Formula & Space group & Case & Method & Formation energy [eV/atom] & experimental value \\
\hline
AlGe$_4$ & Cmcm & non-spin-polarized & r²SCAN & 0.01 & - \\
CoPdGa$_2$ & Fm$\bar{3}$m & - & r²SCAN & -0.33 & - \\
Ti$_4$CoIr & Pmn2$_1$ & - & r²SCAN & -0.46 & - \\
strontium carbide (SrC$_2$) & Cmcm & - & r²SCAN & 0.01 & SrC2 (tetragonal, I4/mmm): formation enthalpy = -84 kJ/mol \\
BiSbF & P$\bar{1}$ & - & r2SCAN+rVV10 & -1.11 & - \\
BiPtAlSe4 & P21/m & - & r2SCAN+rVV10 & -0.56 & - \\
Y$_5$C$_3$P & C2/m & - & r²SCAN & -0.72 & - \\
PtIn$_2$Te$_5$ & R$\bar{3}$m & - & r2SCAN+rVV10 & -0.39 & - \\
SrCa$_3$Cr$_4$O$_8$ & Pmm2 & - & r2SCAN+U & -2.53 & - \\
YGa$_3$Ge & C2/m & - & r²SCAN & -0.41 & - \\
molybdenum pentoxide (Mo$_2$O$_5$) & Cccm & - & r2SCAN+U & -1.90 & - \\
Co2NBr & C2 & - & r2SCAN+rVV10 & 0.01 & - \\
FeIrSi & Pnma & - & r²SCAN & -0.44 & - \\
CuBO3 & Pmma & - & r2SCAN+U+rVV10 & -1.50 & - \\
ScSbSe$_2$ & P2$_1$/m & - & r2SCAN+rVV10 & -1.24 & - \\
YCu$_5$S$_4$ & P$\bar{3}$m1 & - & r2SCAN+rVV10 & -0.67 & - \\